First-principles data

When rhombohedral ordered Mg₀.₄Hg₀.₂Zn₀.₄Te (space group R3m, #160) (+4.5% shear deformation between [0001] and [112̄0]) is calculated with PET-OMAD-S (machine-learned potential), the lowest optical phonon frequency at Γ (imaginary shown as negative) is 15.90 cm-1.
When BaMgHg2Al2 (space group P-3m1) (on the lattice of BaMgAu2Al2) is calculated with r²SCAN, the lowest optical phonon frequency at Γ (imaginary shown as negative) is 48.00 cm-1.
When trigonal CsLiZnF₆ (space group P312, #149) (+4.5% shear deformation between [112̄0] and [11̄00]) is calculated with GGA-PBEsol, the lowest optical phonon frequency at Γ (imaginary shown as negative) is 59.72 cm-1.
When rhombohedral ordered GeS₀.₂Se₀.₆Te₀.₂ (space group R3m, #160) (-0.5% equibiaxial strain in (0001)) is calculated with r²SCAN, the lowest optical phonon frequency at Γ (imaginary shown as negative) is 34.68 cm-1.
We ran HSE on L12 Pt3In (space group Pm-3m) (+1.2% uniaxial strain along [001]) and found that its lowest optical phonon frequency at Γ (imaginary shown as negative) is 102.8 cm-1.
When A-type La₂O₃ is calculated with r²SCAN, the lowest optical phonon frequency at Γ (imaginary shown as negative) is 102.2 cm-1, the mean high-frequency relative permittivity is 4.450, the long-wavelength refractive index n∞ averaged over polarisation directions is 2.110 and the double refraction (ne − no) is -0.028. Measurements on it find an electronic permittivity of 4 (from refractive index squared) and a refractive index of 2.
When orthorhombic ordered Hg₀.₂₅Mg₀.₇₅Te (space group Amm2, #38) ([001] axis strained uniaxially by +2%) is calculated with r2SCAN+D4, the lowest optical phonon frequency at Γ (imaginary shown as negative) is 22.81 cm-1.
When orthorhombic Ag₂ZnSnS₂Te₂ (space group Fmm2, #42) is calculated with r²SCAN, the lowest optical phonon frequency at Γ (imaginary shown as negative) is 30.36 cm-1.
We ran GGA-PBEsol on rhombohedral ordered Mg₀.₂₅Zn₀.₇₅S₀.₇₅Se₀.₂₅ (space group R3m, #160) and found that its lowest optical phonon frequency at Γ (imaginary shown as negative) is 44.23 cm-1, its mean high-frequency relative permittivity is 5.840, its long-wavelength refractive index n∞ averaged over polarisation directions is 2.417 and its double refraction (ne − no) is -0.038.
When cubic ZrAl₃ (space group Pm3̄m, #221) (under 12 GPa pressure) is calculated with HSE, the lowest optical phonon frequency at Γ (imaginary shown as negative) is 252.1 cm-1.
We ran GGA-PBEsol on triclinic ZnCrP₂O₇ (space group P1, #1) and found that its lowest optical phonon frequency at Γ (imaginary shown as negative) is 64.85 cm-1.
We ran r²SCAN on tetragonal WO₃ (space group P4/ncc, #130) ([110] axis strained uniaxially by -3%) and found that its lowest optical phonon frequency at Γ (imaginary shown as negative) is -119.8 cm-1.
When cubic HfAuCu₄ (space group F4̄3m, #216) is calculated with HSE, the lowest optical phonon frequency at Γ (imaginary shown as negative) is 97.90 cm-1.
When B1 NaBr (+1.12% shear deformation between [110] and [001]) is calculated with GGA-PBEsol, the lowest optical phonon frequency at Γ (imaginary shown as negative) is 137.3 cm-1.
When CsYHgF6 (space group P312) is calculated with GGA-PBEsol, the lowest optical phonon frequency at Γ (imaginary shown as negative) is 50.61 cm-1, the mean high-frequency relative permittivity is 2.207, the long-wavelength refractive index n∞ averaged over polarisation directions is 1.486 and the double refraction (ne − no) is -0.085.
When tetragonal CaYPt₂ (space group P4/mmm, #123) ([001] axis strained uniaxially by -1.5%) is calculated with DFT-LDA, the lowest optical phonon frequency at Γ (imaginary shown as negative) is 80.74 cm-1.
We ran GGA-PBEsol on trigonal Ge₂SnS₂Te (space group P3m1, #156) (remark: doubtful: it relaxed to a cell whose proportions differ from the given one's by over 8%) and found that its lowest optical phonon frequency at Γ (imaginary shown as negative) is 45.30 cm-1.
When rhombohedral HfSn₂S₆ (space group R3̄, #148) (under 2 GPa pressure) is calculated with optPBE-vdW, the lowest optical phonon frequency at Γ (imaginary shown as negative) is 21.69 cm-1.
When cubic Li₆NO₅I (space group F4̄3m, #216) is calculated with r²SCAN, the lowest optical phonon frequency at Γ (imaginary shown as negative) is 136.9 cm-1, the mean high-frequency relative permittivity is 3.021, the long-wavelength refractive index n∞ averaged over polarisation directions is 1.738 and the double refraction (ne − no) is 0.000.
We ran HSE on triclinic WMo₂ (space group P1̄, #2) (+3% equibiaxial strain in (010)) and found that its lowest optical phonon frequency at Γ (imaginary shown as negative) is 116.4 cm-1.
When tetragonal ordered In₀.₄Al₀.₆N (space group I4̄m2, #119) is calculated with HSE, the lowest optical phonon frequency at Γ (imaginary shown as negative) is 94.11 cm-1.
We ran r²SCAN on W5Nb4 (space group C2/m) and found that its lowest optical phonon frequency at Γ (imaginary shown as negative) is 82.45 cm-1.
We ran r²SCAN on monoclinic BaAs₂ (space group C2/c, #15) (remark: doubtful) and found that its lowest optical phonon frequency at Γ (imaginary shown as negative) is 25.87 cm-1.
When K2SrCdCl6 (space group Fm-3m) is calculated with r²SCAN, the lowest optical phonon frequency at Γ (imaginary shown as negative) is -67.71 cm-1, the mean high-frequency relative permittivity is 2.550, the long-wavelength refractive index n∞ averaged over polarisation directions is 1.597 and the double refraction (ne − no) is 0.000.
When trigonal ordered Ga₀.₅Al₁.₅NAs (space group P3m1, #156) (keeping the GaAl₃N₂P₂ lattice) is calculated with PET-OMat-S (machine-learned potential), the lowest optical phonon frequency at Γ (imaginary shown as negative) is 44.57 cm-1.
When rhombohedral RbBa₂O₆At (space group R3̄, #148) is calculated with HISS, the lowest optical phonon frequency at Γ (imaginary shown as negative) is 69.09 cm-1.
When A15 V3Sn (space group Pm-3n) (+1% biaxial strain in the (001) plane) is calculated with HSE, the lowest optical phonon frequency at Γ (imaginary shown as negative) is 86.30 cm-1.
When trigonal CsPdO₆Br (space group P312, #149) is calculated with HSE, the lowest optical phonon frequency at Γ (imaginary shown as negative) is 49.77 cm-1.
When FeB-type TiB is calculated with HSE, the lowest optical phonon frequency at Γ (imaginary shown as negative) is 266.0 cm-1.
We ran PET-MAD-S 1.6 (machine-learned potential) on tetragonal Zr₂GaSb₃ (space group P4̄m2, #115) and found that its lowest optical phonon frequency at Γ (imaginary shown as negative) is 75.99 cm-1.
When CuPbF6 (space group R-3) is calculated with r²SCAN, the lowest optical phonon frequency at Γ (imaginary shown as negative) is -1096 cm-1.
When monoclinic ordered KTe₀.₅S₁.₅ (space group Cc, #9) is calculated with GGA-PBEsol, the lowest optical phonon frequency at Γ (imaginary shown as negative) is 52.26 cm-1, the mean high-frequency relative permittivity is 4.309 and the long-wavelength refractive index n∞ averaged over polarisation directions is 2.076.